Computed values

formula; symmetry; system; method; remark; result
HfSnS3Se; #2; Cl substitutional on Se (Cl_Se), 1 of 4 replaced; r²SCAN+D3(BJ); -; "unit-cell parameter a 3.654 angstrom; cell length b 6.337 angstrom; lattice parameter c 12.53 angstrom; average of the 3 shortest interatomic distances from the doping site 2.657 angstrom; relative change in volume per atom -1.224 %"
MgSn4ZnO6; #8; sheet, layer number N = 1; MS0; doubtful; VBM depth below vacuum 5.3 eV
Cs4IrO4; #12; -; DFT-HSE06; doubtful: it includes the strain energy of another functional's geometry; heat of formation -1.1 eV per atom
CdSbO2Cl (010); #11; film 12.0 angstroms in thickness; vdW-DF3-opt1; doubtful: it includes the strain energy of another functional's geometry; surface energy γ 0.6 J m⁻²
Ag6Al; I4/mmm; -; PET-MAD-S 1.6 (machine-learned potential); -; incompressibility 84 GPa
TiAuAl2; #123; Zr substitutional on Ti (Zr_Ti), 8.33% Zr-doped; MS1; -; near-Fermi-level density of states (DOS, window half-width ≈ 0.4 eV) 0.452 states/eV per atom
MgHgPbSiP4; #82; -; DFT (LDA); -; "hole eff. mass (directional harmonic avg.) 0.237 m₀; VRH shear modulus G 29.52 GPa; modulus of elasticity (Hill average) 77.97 GPa; C11 96.21 GPa; C12 60.46 GPa; C13 59.09 GPa"
Pd7Cu4Ga; #164; -; DFT-r2SCAN; -; "unit-cell parameter a 4.267 angstrom; lattice parameter c 10.45 angstrom"
TaV2; P63/mmc; neutral Ta vacancy, 36-atom cell; DFT-HSE06; -; near-Fermi-level density of states (DOS, window half-width ≈ 0.4 eV) 0.771 states/eV per atom
aluminum oxide; #60; As substitutional on O (As_O) (site 1 of 2), 1 of 24 replaced; DFT-HSE06; -; "unit-cell parameter a 7.298 angstrom; cell length b 4.888 angstrom; lattice parameter c 4.961 angstrom; average of the 4 shortest interatomic distances from the doping site 2.324 angstrom; relative change in volume per atom 6.920 %"
In3Ga2PSb4; Imm2; Sn substituting for Sb (site 1 of 4), 1 in 12; DFT-r2SCAN; -; substitution energy E_sub 0.8 eV
Pd3Se4; #166; P substitutional on Se (P_Se) (site 1 of 2), 1 of 16 replaced; DFT-r2SCAN; -; near-Fermi-level density of states (DOS, window half-width ≈ 0.4 eV) 0.407 states/eV per atom
MoNi3; P63/mmc; -; BEEF-vdW; doubtful: it includes the strain energy of another functional's geometry; heat of formation 0.0 eV per atom
Sr3AgIn (001); #63; film 8.5 angstroms in thickness; GAM; doubtful: it includes the strain energy of another functional's geometry; surface energy γ 0.5 J m⁻²
BaFeSi3; -; (100) film, ~8 Å thick, indexed on the ordered crystal's axes, outermost Fe replaced by Ni; r²SCAN-L; -; near-Fermi-level density of states (DOS, window half-width ≈ 0.2 eV) 0.618 states/eV per atom
Sr2Pd3CuZn4; #115; Au substitutional on Zn (Au_Zn) (site 3 of 3), 12.5% Au-doped; vdW-DF-cx; -; near-Fermi-level density of states (DOS, window half-width ≈ 0.4 eV) 0.377 states/eV per atom
RuZn3 (100); #139; film 7.4 angstroms in thickness; DFT-HSE06; -; near-Fermi-level density of states (DOS, window half-width ≈ 0.2 eV) 0.417 states/eV per atom
Ba3Zn2Sn2; #12; Hg substitutional on Zn (Hg_Zn), 1 of 8 replaced; DFT-HSE06; -; near-Fermi-level density of states (DOS, window half-width ≈ 0.4 eV) 0.436 states/eV per atom
Sc2Cu2Sn; Cmmm; (100) surface, 8.3 Å film; DFT-HSE06; doubtful: it includes the strain energy of another functional's geometry; surface energy γ 1.6 J m⁻²
In2Ga2AsSb3; #156; -; DFT (LDA); doubtful: it includes the strain energy of another functional's geometry; heat of formation -0.1 eV per atom
Sc3Ni2Ga; #123; Co substitutional on Ni (Co_Ni), 1 of 8 replaced; r²SCAN+rVV10; -; substitution energy E_sub 0.5 eV
Ni2Co5CuAl8; #38; -; DFT-PBEsol; -; "near-Fermi-level density of states (DOS, window half-width ≈ 0.4 eV) 0.547 states/eV per atom; spin polarisation near the Fermi level 3.09 %; maximum spin magnetic moment on a single atom 0.293 μB; mixing enthalpy with respect to Cmmm NiCu3Al4 and Cmmm NiCo3Al4 4.125 meV/atom"
Rb2TcBr2I4; C2/m; (001) surface, 6.3 Å film; DFT-PBEsol; doubtful: a label or description may not fit the structure that was computed; surface energy γ 0.1 J m⁻²
wurtzite InN; P63mc; Rh substituting for In, 1 in 18; DFT-r2SCAN; -; "unit-cell parameter a 3.543 angstrom; lattice parameter c 5.708 angstrom; average of the 4 shortest interatomic distances from the doping site 2.002 angstrom; relative change in volume per atom -0.456 %"